Ba<sub>5</sub>ITe<sub>4</sub> (space group Immm) by r2SCAN+rVV10 → CIELAB lightness L* 45, a* (CIELAB colour) 0.00, b* -12, CIE 1976 a,b chroma 12